According to RPBE on r2SCAN geometries, Zn impurity in hexagonal MoP (space group P-6m2, hexagonal) (element-rich limits at μi = μi(pure element) or where a vacancy formation energy reaches zero, other compounds neglected) (remark: the same calculation in r2SCAN missed its lab check) has an equilibrium activation energy of diffusion by P vacancies, from its most stable site (Mo-rich) of 3.37 eV and an equilibrium activation energy of diffusion by P vacancies, from its most stable site (P-rich) of 5.23 eV.